Within scalar-relativistic Hartree-Fock, the V–Ru pair (neutral atoms, isolated) (most stable electronic state found, E = 0 for the dissociated atoms) (remark: not checked against measurements) is found to have a pair interaction energy at an interatomic distance of 0.25 Å of 10375.6 eV, a pair interaction energy at an interatomic distance of 0.3 Å of 6848.3 eV, a pair interaction energy at an interatomic distance of 0.35 Å of 4577.5 eV, a pair interaction energy at an interatomic distance of 0.4 Å of 3194.2 eV, a pair interaction energy at an interatomic distance of 0.45 Å of 2296.7 eV and a pair interaction energy at an interatomic distance of 0.5 Å of 1686.5 eV. the Mg–La pair (neutral atoms, isolated) (most stable electronic state found, E = 0 for the dissociated atoms) was studied in scalar-relativistic r2SCAN (remark: not checked against measurements; r2SCAN's free La atom has a configuration that isn't the lowest in CCSD(T)), where its pair interaction energy at an interatomic distance of 0.9 Å equals 175.5 eV, its pair interaction energy at an interatomic distance of 1 Å equals 119.9 eV, its pair interaction energy at an interatomic distance of 1.1 Å equals 85.63 eV, its pair interaction energy at an interatomic distance of 1.2 Å equals 62.63 eV, its pair interaction energy at an interatomic distance of 1.3 Å equals 45.53 eV and its pair interaction energy at an interatomic distance of 1.4 Å equals 32.48 eV. the Ga–Re pair (neutral atoms, isolated) (most stable electronic state found, E = 0 for the dissociated atoms) was studied in scalar-relativistic MP2 (remark: not checked against measurements; lacks spin-orbit coupling, which matters here; less sure, as one determinant describes the pair poorly), where its pair interaction energy at an interatomic distance of 1.4 Å equals 29.44 eV. Within scalar-relativistic ωB97M-V, the Ta–Pt pair (neutral atoms, isolated) (most stable electronic state found, E = 0 for the dissociated atoms) (remark: not checked against measurements) is found to have a pair interaction energy at an interatomic distance of 0.45 Å of 7511.3 eV, a pair interaction energy at an interatomic distance of 0.5 Å of 5283.1 eV, a pair interaction energy at an interatomic distance of 0.6 Å of 2666.9 eV, a pair interaction energy at an interatomic distance of 0.7 Å of 1454.0 eV, a pair interaction energy at an interatomic distance of 0.8 Å of 827.5 eV and a pair interaction energy at an interatomic distance of 0.9 Å of 484.1 eV. Within scalar-relativistic MP2, the Zr–Pt pair (neutral atoms, isolated) (most stable electronic state found, E = 0 for the dissociated atoms) (remark: not checked against measurements) is found to have a pair interaction energy at an interatomic distance of 0.35 Å of 10501.9 eV, a pair interaction energy at an interatomic distance of 0.8 Å of 660.9 eV, a pair interaction energy at an interatomic distance of 0.9 Å of 394.4 eV and a pair interaction energy at an interatomic distance of 1 Å of 237.6 eV. the Mg–Rh pair (neutral atoms, isolated) (most stable electronic state found, E = 0 for the dissociated atoms) was studied in scalar-relativistic ωB97M-V (remark: not checked against measurements), where its pair interaction energy at an interatomic distance of 1.1 Å equals 57.06 eV, its pair interaction energy at an interatomic distance of 1.2 Å equals 36.03 eV, its pair interaction energy at an interatomic distance of 1.3 Å equals 22.75 eV, its pair interaction energy at an interatomic distance of 1.4 Å equals 14.41 eV, its pair interaction energy at an interatomic distance of 1.5 Å equals 9.120 eV and its pair interaction energy at an interatomic distance of 1.6 Å equals 5.387 eV. Within scalar-relativistic Hartree-Fock, the He–Se pair (neutral atoms, isolated) (most stable electronic state found, E = 0 for the dissociated atoms) (remark: not checked against measurements) is found to have a pair interaction energy at an interatomic distance of 0.07 Å of 8233.9 eV, a pair interaction energy at an interatomic distance of 0.1 Å of 4824.3 eV, a pair interaction energy at an interatomic distance of 0.125 Å of 3361.8 eV, a pair interaction energy at an interatomic distance of 0.15 Å of 2444.1 eV, a pair interaction energy at an interatomic distance of 0.2 Å of 1395.6 eV and a pair interaction energy at an interatomic distance of 0.25 Å of 861.9 eV. Within scalar-relativistic Hartree-Fock, the Ba–Hg pair (neutral atoms, isolated) (most stable electronic state found, E = 0 for the dissociated atoms) (remark: not checked against measurements) is found to have a pair interaction energy at an interatomic distance of 2.6 Å of 2.037 eV, a pair interaction energy at an interatomic distance of 2.8 Å of 1.246 eV, a pair interaction energy at an interatomic distance of 3 Å of 0.838 eV, a pair interaction energy at an interatomic distance of 3.25 Å of 0.619 eV and a pair interaction energy at an interatomic distance of 3.5 Å of 0.362 eV. Within scalar-relativistic MP2, the Se–Pb pair (neutral atoms, isolated) (most stable electronic state found, E = 0 for the dissociated atoms) (remark: not checked against measurements) is found to have a pair interaction energy at an interatomic distance of 0.7 Å of 1036.6 eV, a pair interaction energy at an interatomic distance of 0.8 Å of 627.9 eV, a pair interaction energy at an interatomic distance of 0.9 Å of 385.4 eV and a pair interaction energy at an interatomic distance of 1 Å of 239.3 eV. Within scalar-relativistic LDA, an isolated pair of neutral Ar atoms (lowest electronic state found, relative to the separate atoms) (remark: the same calculation in r2SCAN missed its lab check on noble gases' repulsion below 80 eV) is found to have a pair interaction energy at an interatomic distance of 0.15 Å of 11281.9 eV, a pair interaction energy at an interatomic distance of 0.2 Å of 6480.5 eV, a pair interaction energy at an interatomic distance of 0.25 Å of 4132.9 eV, a pair interaction energy at an interatomic distance of 0.3 Å of 2847.1 eV, a pair interaction energy at an interatomic distance of 0.35 Å of 1965.7 eV and a pair interaction energy at an interatomic distance of 0.4 Å of 1396.2 eV. the Ba–W pair (neutral atoms, isolated) (most stable electronic state found, E = 0 for the dissociated atoms) was studied in scalar-relativistic ωB97M-V (remark: not checked against measurements; lacks spin-orbit coupling, which matters here), where its pair interaction energy at an interatomic distance of 1.2 Å equals 134.2 eV, its pair interaction energy at an interatomic distance of 1.3 Å equals 88.06 eV, its pair interaction energy at an interatomic distance of 1.4 Å equals 57.77 eV, its pair interaction energy at an interatomic distance of 1.5 Å equals 37.33 eV, its pair interaction energy at an interatomic distance of 1.6 Å equals 23.70 eV and its pair interaction energy at an interatomic distance of 1.8 Å equals 8.875 eV. Within scalar-relativistic PBE0, the Ne–Ga pair (neutral atoms, isolated) (most stable electronic state found, E = 0 for the dissociated atoms) (remark: not checked against measurements) is found to have a pair interaction energy at an interatomic distance of 2.8 Å of 0.041 eV.